Simulation summary

## Pb4Cd2S3Se3 (C2/m), +2.25% uniaxial strain along [010]
LDA results
strain energy Es: 2.753 meV atom⁻¹
applied uniaxial stress (σ > 0 for tension): 1.620 GPa

## vanadium iron antimonide VFeSb (P63/mmc, hexagonal), +1.5% uniaxial strain along [1-100]
r2SCAN results
remark: doubtful: the cells may differ in a second way, such as a distortion that only some of them made, so their differences needn't come from the stated change
strain energy Es: -24.31 meV atom⁻¹
applied uniaxial stress (σ > 0 for tension): -2.118 GPa

## MgCdZn2Se2S2 (C2), -0.75% biaxial strain in the (001) plane
r2SCAN results
strain energy Es: 0.687 meV atom⁻¹
average of the two in-plane principal stresses (tension taken as positive): -0.634 GPa

## ZnSiN2 (zinc silicon nitride) (I-42d, tetragonal), -2% biaxial strain in the (110) plane
r2SCAN results
strain energy Es: 11.82 meV atom⁻¹
average of the two in-plane principal stresses (tension taken as positive): -9.410 GPa

## CsLaIn2I6 (R3), +1.6% biaxial strain in the (0001) plane, other dimensions held
PBEsol results
strain energy Es: 1.853 meV atom⁻¹
average of the two in-plane principal stresses (tension taken as positive): 0.371 GPa

## GeSi10C (P3m1, trigonal), -1% biaxial strain in the (0001) plane
MACE-MPA-0 (machine-learned potential) results
strain energy Es: 2.073 meV atom⁻¹
average of the two in-plane principal stresses (tension taken as positive): -1.748 GPa

## Sn2Ge5Si (P3m1, trigonal), -1.5% uniaxial strain along [0001]
AM05 results
strain energy Es: 2.080 meV atom⁻¹
applied uniaxial stress (σ > 0 for tension): -1.734 GPa

## Ag2CdGeSe3Te (Cm, monoclinic), -0.8% biaxial strain in the (010) plane
vdW-DF2 results
strain energy Es: 0.708 meV atom⁻¹
average of the two in-plane principal stresses (tension taken as positive): -0.438 GPa